Computed values

AgCa2N (space group Cmcm, No. 63); PET-MAD-S 1.6 (machine-learned potential); formation energy: -0.71 eV/atom
Fe2NNiPt (space group P4/mmm, No. 123), Ru_Fe center, 1 out of 12; vdW-DF; density of states within about 0.4 eV of the Fermi level: 0.903 states/eV per atom; spin polarisation near the Fermi level: -48.27 %; net spin moment of the cell: 35.18 μB; largest spin moment on one atom: 2.714 μB
Ir2MgZn6 (space group R-3m, No. 166); PET-OMat-S (machine-learned potential) (remark: without LO-TO splitting); highest zone-center phonon: 357 cm-1
Au8Mg2Pd(001) surface (space group C2/m, No. 12), 18.6 Å thick layer; hybrid DFT (HSE06); calculated band gap: 0.00 eV
ScNi5 (space group P6/mmm), Mn substituting for Ni (6-fold site), 10% Mn; DFT-PBEsol; density of states within about 0.4 eV of the Fermi level: 1.118 states/eV per atom; spin polarisation near the Fermi level: -15.16 %; net spin moment of the cell: 4.933 μB; largest spin moment on one atom: 2.897 μB
Bi2In4SSe (space group F222, No. 22); r2SCAN+rVV10; density of states within about 0.4 eV of the Fermi level: 0.294 states/eV per atom
AgCu (space group P4mm), Au substituting for Ag (site 2 of 5), 1 in 20; r2SCAN+SOC; density of states within about 0.4 eV of the Fermi level: 0.273 states/eV per atom
GaHf4InN2 (space group P-6m2, No. 187), S_N center, 1 out of 8; DFT (r2SCAN); density of states within about 0.4 eV of the Fermi level: 0.326 states/eV per atom
Hg5S3Se3Zn (space group P3m1, No. 156), Sb_Se center (site 1 of 3), 1 out of 9; MACE-MPA-0+D3(BJ) (machine-learned potential); substitution energy: 1.14 eV
Mo4S10Ta (space group Cm, No. 8); r2SCAN+D3(BJ); formation energy: -1.11 eV/atom
Cd5Se4Te (space group I-4, No. 82); DFT-PBEsol (remark: without LO-TO splitting); highest zone-center phonon: 189 cm-1
CaMgP2Sr (space group Cmc2_1, No. 36); PET-OMat-S (machine-learned potential); volume: 25.2 Å³/atom
As2Mo3P6W (space group Cm, No. 8), Se_P center (site 2 of 6), 1 out of 18; DFT (r2SCAN); density of states within about 0.4 eV of the Fermi level: 0.175 states/eV per atom
InLa2(001) surface (space group Pnma, No. 62), 14.6 Å thick layer; DFT-PBEsol; mean distance to the nearest neighbour: 3.237 Å; distance between the film's outermost nuclei: 13.01 Å; shortest distance between two atoms: 3.155 Å
Nb4Ti(100) surface (space group C2/m, No. 12), 13.4 Å thick layer; DFT-PBEsol; work function: 3.79 eV
Hf2Te3 (space group R-3, No. 148), P_Te center, 1 out of 18; DFT (r2SCAN); density of states within about 0.4 eV of the Fermi level: 0.434 states/eV per atom